{"formula": "rhombohedral K₄PdP₂", "sg": "No. 166", "xc": "PBEsol+DMFT", "theoretical band gap [eV]": 0.00}
{"formula": "InTe2", "sg": "P-3m1", "xc": "HSEsol", "theoretical band gap [eV]": 0.00}